Simulation summary

* rock salt LiCl [Fm-3m, no. 225], (110) slab, 3.6 Å thick: PBE+D3 (remark: doubtful: it includes the strain energy of another functional's geometry) surface energy 0.45 J/m²